First-principles data

Na$_2$PdH$_6$ in No. 225 (+3% uniaxial strain along [001], other dimensions held) was studied in r2SCAN+D3(BJ) (remark: without LO-TO splitting), where its ω$_{max}$(Γ) equals 2007 cm⁻¹.
Within DFT (r2SCAN), YCu in P63/mmc (on the lattice of YPt) is found to have a magnetic moment of 0.2 μB per atom.